Task: estimate the DFT (PBEsol) result for L12-ordered AgCu$_3$ (remark: doubtful).
Answer: average electron speed at the Fermi level 8.432 10⁵ m/s

Task: estimate the HSE06 hybrid DFT result for Al$_3$Ga$_3$In$_2$Sb$_8$ [No. 1].
Answer: calculated widest gap in the density of states around E$_F$ 0.756 eV and calculated energy gap between occupied and unoccupied states 0.756 eV

Task: estimate the DFT (PBEsol) result for Cl$_6$FeK$_2$Ni [No. 5].
Answer: ρ$_{calc}$ 2.567 g/cm3, average nearest-neighbor distance ⟨d$_{NN}$⟩ 2.387 Å, b-axis length 8.997 Å, unit cell dimension c 4.991 Å, angle β between the conventional lattice vectors a and c 92.90 deg and average distance from Fe to its 4 nearest neighbors 2.223 Å

Task: estimate the DFT (PBEsol) result for PdPt$_4$Zn$_5$ [No. 123].
Answer: mean atomic volume 13.9 Å3/atom

Q: What does PET-OMat-S (machine-learned potential) give for a neutral vacant germanium site (Va$_{Ge}$) in Ge$_2$PtTi$_6$ [No. 189] (supercell size: 27 atoms, reference: pure elements)?
A: The energy of formation is 3.50 eV.

Task: estimate the DFT-LDA result for the (110) surface of MgRhCoSi [F-43m] (4.1 Å film).
Answer: E$_{vac}$ − E$_F$ 4.38 eV

Q: What does r2SCAN meta-GGA give for Ga$_4$InN$_3$PSb [No. 8]?
A: The calculated E$_g$ is 0.00 eV.

Q: What does DFT-LDA give for CaZrIr2Al [I-4m2]?
A: The DOS within ~0.2 eV of E$_F$ is 0.504 states/eV per atom.

Q: What does DFT (PBEsol) give for a neutral Ir vacancy in WMoIr3Co3 [P-6m2] (24-atom cell)?
A: The average nearest-neighbor outward relaxation at the defect site is -0.040 Å and the largest host-atom relaxation distance is 0.107 Å.

Task: estimate the HSE06 hybrid DFT result for Si substituting for Al (site 1 of 4) in Ga2Al2NP3 [Pm] (1 in 8).
Answer: substitution energy 1.28 eV

Q: What does HSE06 hybrid DFT give for the (110) surface of LaZnAl [C2/m] (7.9 Å film)?
A: The E$_{vac}$ − E$_F$ is 3.15 eV.

Q: What does DFT (PBEsol) give for a sodium-for-magnesium substitution (Na$_{Mg}$) in GaMg$_2$N$_4$Sb [No. 31] (1/8 substitution)?
A: The net μ$_{spin}$ per cell is 1 Bohr magnetons and the maximum spin magnetic moment on a single atom is 0.243 Bohr magnetons.